Calculated properties

triclinic C12H32Se2Si4 (P-1) by r2SCAN+rVV10 shifted to the HSE06 gap → optical absorption edge at 1 μm⁻¹ (direct transitions only) 4.84 eV, computed absorption onset energy minus bandgap 0.32 eV, optical absorption edge at 10 μm⁻¹ (direct transitions only) 6.56 eV, direct contribution to the absorption coefficient at 589 nm 0.00 per μm, ideal solar cell efficiency for a 0.5 μm thick absorber with direct absorption only 0.0 %
triclinic C8H16BaN4O9S2 (P-1) by r2SCAN+rVV10 shifted to the HSE06 gap → optical absorption edge at 1 μm⁻¹ (direct transitions only) 4.00 eV, computed absorption onset energy minus bandgap 0.04 eV, optical absorption edge at 10 μm⁻¹ (direct transitions only) 4.35 eV, direct contribution to the absorption coefficient at 589 nm 0.00 per μm, ideal solar cell efficiency for a 0.5 μm thick absorber with direct absorption only 0.0 %
monoclinic KAl3Si3O12H2 (Cc) by r2SCAN shifted to the HSE06 gap → optical absorption edge at 1 μm⁻¹ (direct transitions only) 7.14 eV, computed absorption onset energy minus bandgap 0.44 eV, optical absorption edge at 10 μm⁻¹ (direct transitions only) 8.71 eV, direct contribution to the absorption coefficient at 589 nm 0.00 per μm, ideal solar cell efficiency for a 0.5 μm thick absorber with direct absorption only 0.0 %
rhombohedral FeThH6 (R-3m) by r2SCAN shifted to the HSE06 gap → optical absorption edge at 1 μm⁻¹ (direct transitions only) 3.58 eV, computed absorption onset energy minus bandgap 0.19 eV, optical absorption edge at 10 μm⁻¹ (direct transitions only) 3.68 eV, direct contribution to the absorption coefficient at 589 nm 0.00 per μm, ideal solar cell efficiency for a 0.5 μm thick absorber with direct absorption only 0.9 %
CaMn2O4 (I41/a) by r2SCAN+U shifted to the HSE06 gap → optical absorption edge at 1 μm⁻¹ (direct transitions only) 3.73 eV, computed absorption onset energy minus bandgap 0.26 eV, optical absorption edge at 10 μm⁻¹ (direct transitions only) 4.67 eV, direct contribution to the absorption coefficient at 589 nm 0.00 per μm, ideal solar cell efficiency for a 0.5 μm thick absorber with direct absorption only 0.4 %
C12H8BrClN2O4 (P-1) by r2SCAN+rVV10 shifted to the HSE06 gap → optical absorption edge at 1 μm⁻¹ (direct transitions only) 3.36 eV, computed absorption onset energy minus bandgap 0.11 eV, optical absorption edge at 10 μm⁻¹ (direct transitions only) 3.70 eV, direct contribution to the absorption coefficient at 589 nm 0.00 per μm, ideal solar cell efficiency for a 0.5 μm thick absorber with direct absorption only 1.8 %
monoclinic C7H6N4 (P21/c) by r2SCAN+rVV10 shifted to the HSE06 gap → optical absorption edge at 1 μm⁻¹ (direct transitions only) 4.19 eV, computed absorption onset energy minus bandgap 0.01 eV, optical absorption edge at 10 μm⁻¹ (direct transitions only) 4.27 eV, direct contribution to the absorption coefficient at 589 nm 0.00 per μm, ideal solar cell efficiency for a 0.5 μm thick absorber with direct absorption only 0.0 %
rhombohedral ordered Mg0.75Zn0.25O (R-3m) by r2SCAN shifted to the HSE06 gap → optical absorption edge at 1 μm⁻¹ (direct transitions only) 5.66 eV, computed absorption onset energy minus bandgap 0.47 eV, optical absorption edge at 10 μm⁻¹ (direct transitions only) 6.16 eV, direct contribution to the absorption coefficient at 589 nm 0.00 per μm, ideal solar cell efficiency for a 0.5 μm thick absorber with direct absorption only 0.0 %